With r²SCAN on r²SCAN+rVV10 geometries, we obtain for a surface Ir atom (bonded to 9 Ir, and to C of the adsorbate; 1.3 Å below the adsorbate-free surface's top heavy atom; one of 3 alike) beside reacted hexafluorobutadiene (split into F (on Ir) and C4F5 (on Ir and O)) on (111) surface of iridium with 25% of its fcc hollows occupied by oxygen in a 2×2 superstructure (0.98 nm⁻² coverage) (remark: other products may be lower) an Ir Bader charge (ground state) of 0.10 e, a net Bader charge of the core-ionized iridium atom, core-hole charge included of -0.09 e and a spread of initial-state Ir 4f7/2 binding-energy shifts over like sites (maximum minus minimum) of 0.35 eV.

With HSE06-D3(BJ)//r²SCAN+rVV10, we obtain for the reaction Ni(CH3CN)2* + 2 Cl* → Ni vacancy + NiCl2(CH3CN)2(g) at a top Ni atom (originally bonded to 5 Cl) on NiCl2 surface with (10-14) orientation (cell area 1.44 nm²) (remark: not checked against measurements; another spin state is close in energy) an energy to desorb the etch product of 2.40 eV.

With HSE06 on r²SCAN geometries, we obtain for Cd interstitial in a-Al2O3 (q = +1, EF = Eg/2 above the VBM, average of the lowest-energy sites of all cells) (remark: not checked against measurements; a learned potential made the glass) a solution energy referenced to the isolated Cd atom of 1.03 eV.

With transition-state theory on r²SCAN+rVV10, we obtain for the reaction Si-C + HF → Si-F + H-C of one molecule with one Si-C bond in hydrogenated amorphous SiC with 42 atomic percent hydrogen (simulated as Si40C44H60) (at a representative 1.89 Å Si–C bond, with the attacked Si coordinated by 4 C, and the leaving C by 2 H and 2 Si at 105°, 107° and 115° to that bond) (remark: not checked against measurements; the glass is a bond-switching model; the highest of 2 saddles; a higher saddle may lie on the way; no tunnelling or back reaction) a log10 of the pre-exponential factor in s⁻¹ at 900 °C, including the zero-point contribution of 12.2.

With HSE06 hybrid DFT, we obtain for V_O in sinoite (Si2N2O) (charge +1, spin 1/2, about Cs symmetry, nucleus: Si with 1 O at 1.62 Å and 3 N at 1.71 to 1.75 Å, 3.0 Å from the atom with the most spin, mean of 2 alike) (remark: this charge is never the stable one; the isotropic part lacks core polarization) a ²⁹Si isotropic hyperfine coupling constant of -7.92 MHz and an anisotropic ²⁹Si hyperfine constant b (A∥ = a + 2b) of -0.93 MHz.

With harmonic transition-state theory on RPBE//rev-vdW-DF2, we obtain for the elementary step CH2CH(CH)O* + O* → CH2CH(C)O* + OH* on Mo(321) a log10 k_fwd (s⁻¹ per site, unit coverages) at 200 °C of 0.4, a log10 k_fwd (s⁻¹ per site, unit coverages) at 300 °C of 2.7, a log10 k_fwd (s⁻¹ per site, unit coverages) at 400 °C of 4.3 and a 300 °C reverse rate constant per site at unit coverages, log10(k/s⁻¹) of -0.5.

With RPBE//rev-vdW-DF2, we obtain for MoO2(NH2)Br2/β-Mo2N(001) (mixed Mo/N termination) (remark: the same calculation in rev-vdW-DF2 missed its lab check) a ΔE_form, energy zero set by solid Mo and HBr, NH3, H2O and H2 gases of -4.56 eV.

With r²SCAN+rVV10 + SOC, we obtain for boron interstitial embedded in the layer of an unsupported 2H-WSe2 monolayer (remark: the same atoms are lower as another defect; such values missed their lab check) a trap level Et − Ev (+/0) of 0.28 eV, a trap depth Ec − Et (+/0) of 1.13 eV, a vacuum-aligned ε(+1/0) of -4.81 eV, a trap level Et − Ev (0/−) of 0.90 eV, a trap depth Ec − Et (0/−) of 0.51 eV and a vacuum-aligned ε(0/-1) of -4.19 eV.

With CCSD(T)//ωB97X-D3(BJ), we obtain for the gas-phase dissociative electron attachment e⁻ + TiCl2(NH2)2 → TiCl2(NH2)⁻ + NH2 (remark: not checked against measurements; a large triples correction) an Eth (thermochemical, 0 K) of 2.44 eV.

Calculations on C on Mo's site in 2H-MoSe2 (P63/mmc) (with the pure elements as reservoirs) with HSE06 hybrid DFT (remark: a hybrid suits this metal reservoir poorly; not checked against measurements) yield a formation energy with the Fermi level at midgap of 7.32 eV, an equilibrium charge state for a mid-gap Fermi level of -1 e, an E_f(q = +1, EF = E_VBM) of 7.51 eV, an E_f(q = 0, EF = E_VBM) of 7.67 eV, an E_f(q = -1, EF = E_VBM) of 8.03 eV and an E_f(q = -2, EF = E_VBM) of 9.20 eV.

With BEEF-vdW on rescaled rev-vdW-DF2 geometries, we obtain for one molybdenum atom incorporated on the tungsten sublattice of tetragonal WSi2 at 1.2 Å below the silicon-terminated (112) face (remark: the same calculation in rev-vdW-DF2 missed its lab check on pure metals) a substitution energy of Mo for W relative to bulk Mo and bulk W of -0.52 eV and a segregation energy ΔE_seg referenced to a like site 5.1 Å beneath the surface (negative values favour this site) of -0.03 eV.

Calculations on CHNH(ads) → HCN(ads) + H(ads) on Si-terminated Mo5Si3(110) with rev-vdW-DF2 yield a N-H separation at the saddle point for the dissociating bond of 1.58 Å, a rigid-slab imaginary frequency at the first-order saddle point, given as a positive number of 1137 1/cm, a Bader charge on the adsorbate in the transition state (net) of -1.43 e and a ZPE correction to Ea,fwd of -0.22 eV.

With HSE06 on r²SCAN+rVV10 geometries, we obtain for layered hexagonal (held flat) GaN with Mg on 4.17% of the cation sites and Nb on 2.08% of the cation sites (stress-free, one quasi-random Ga45Mg2NbN48 cell) (remark: not checked against measurements) an energy relative to the wurtzite-type (B4) structure of 432.2 meV per formula unit.

With r2SCAN meta-GGA, we obtain for an O atom (bonded to 2 In, 1 Ga and 1 Zn; to 2 In and 1 Zn without the defect; 3.08 Å from the defect) at an O vacancy (charge +2; the missing O was bonded to 4 In; nearest metals In at 2.3 Å, In at 2.3 Å, In at 2.6 Å, In at 2.6 Å and In at 3.3 Å) in amorphous multicomponent oxide with In, Ga and Zn cations in a mole ratio of 4:2:3 (remark: such values missed their lab check; a learned potential made the glass) a ¹⁷O C_Q of 2.05 MHz and an EFG asymmetry parameter η of 0.86.

With transition-state theory on r²SCAN+rVV10, we obtain for tricarbonyl(trimethylenemethane)ruthenium adsorbed on a full inhibitor layer of acetylacetone (enol) (bound by Hacac → C5H7O2* + ½ H2; 2.4 per nm²), less one molecule per cell, on bare Pt(111) (1.67 nm² cell) (remark: not checked against measurements; with estimated vibrations) an Arrhenius activation energy for molecular desorption (250 °C) of 2.78 eV, a log10 of the prefactor of molecular desorption in s⁻¹ at 250 °C of 18.9, a log10 of the first-order rate constant for molecular desorption in s⁻¹ at 150 °C of -14.2, a log10 of the first-order rate constant for molecular desorption in s⁻¹ at 250 °C of -7.9 and a log10 of the first-order rate constant for molecular desorption in s⁻¹ at 350 °C of -3.6.

Calculations on an S atom (in C2H5S; bonded to C, and to 2 Ru of the surface) of reacted EtSH (split into C2H5S (on Ru) and H (on Ru)) on bare RuAl(110) (coverage 1.00 per nm²) with r²SCAN ΔSCF on r²SCAN+rVV10 geometries (remark: not checked against measurements; other products may be lower) yield a core-level S 2p3/2 binding-energy shift (relative to S bonded to H and C in gaseous EtSH, after adding the adsorbate-free surface's work function) of -2.19 eV, an initial-state part of the S 2p3/2 shift (relative to S bonded to H and C in gaseous EtSH, after adding the adsorbate-free surface's work function) of 1.55 eV and a final-state (screening) part of the S 2p3/2 shift (relative to S bonded to H and C in gaseous EtSH, after adding the adsorbate-free surface's work function) of -3.74 eV.